| crystal | case | theory | remark | result |
|---|---|---|---|---|
| P at a Σ = 11 (332)[1-10] symmetric tilt GB in body-centred cubic Mo | one solute atom per 0.93 nm² | r²SCAN | only its sign was checked against measurements | Rice-Wang change in work of separation per solute atom, solute at its most stable site on either fracture surface (negative if embrittling) -1.28 eV; change in work of separation per unit area (solute at its most stable site on either fracture surface) -0.22 J/m^2 |
| Mg at the Σ13 (510)[001] STGB in fcc Cu | one solute atom per 0.98 nm² | r²SCAN | only its sign was checked against measurements | solute-induced change in the work of separation per solute atom in the Rice-Wang model, solute staying where cleavage leaves it (negative = embrittling) 0.23 eV; change in the Griffith work of interfacial separation due to the solute (solute left at the site where cleavage finds it) 0.04 J/m^2 |
| Ta impurity at the (10-12) symmetric tilt boundary with [1-210] tilt axis in hexagonal close-packed Ru | one solute atom per 0.69 nm² | PBEsol | only its sign in r2SCAN was checked against measurements | Rice-Wang change in work of separation per solute atom, solute at its most stable site on either fracture surface (negative if embrittling) 0.09 eV |
| substitutional Mo at the Ni site of the Σ5 (310)[001] symmetric tilt grain boundary in CsCl-type NiAl | one solute atom per 0.78 nm² | RPBE | not checked against measurements | solute-induced change in the work of separation per solute atom in the Rice-Wang model, solute staying where cleavage leaves it (negative = embrittling) 1.09 eV |
| Sn_Al substitutional defect at the (101) symmetric [010]-tilt grain boundary in θ-CuAl2 | one solute atom per 0.92 nm² | RPBE | not checked against measurements; a lower structure of the clean boundary exists | solute-induced change in the work of separation per solute atom in the Rice-Wang model, solute staying where cleavage leaves it (negative = embrittling) -0.41 eV |
| B substituting for Si at the coincidence interface of tetragonal MoSi2(110) with Si-terminated 3C-SiC(111) | one solute atom per 0.71 nm², matched at 4:9 surface cells, rotated by 0.1°, SiC strained by -2% and -2.3% | r²SCAN | this method missed its lab check; an idealized interface, with no sites tried inside the SiC | Rice-Wang change in cleavage work per impurity atom (negative when embrittling), impurity left on the MoSi2 side of the cleaved interface 0.15 eV; solute effect on work of separation, ΔW_sep per unit area, solute on the MoSi2 cleavage surface 0.03 J/m^2 |
| S on the Ni site at the (110) twin boundary in MnP-type NiSi | one solute atom per 0.68 nm² | RPBE | not checked against measurements; the fracture surfaces are metastable | Rice-Wang change in work of separation per solute atom, solute at its most stable site on either fracture surface (negative if embrittling) -3.90 eV |
| B segregant at the N-terminated Ir(111)/TiN(111) coincidence interface | one solute atom per 1.02 nm², matched at 16:13 surface cells, rotated by 13.9°, TiN strained by 0.8% and 0.8% | RPBE | the same calculation in r2SCAN missed its lab check; an idealized interface, with no sites tried inside the TiN | ΔW_sep per solute atom (Rice-Wang), solute on the Ir fracture surface, negative for embrittlement -0.25 eV |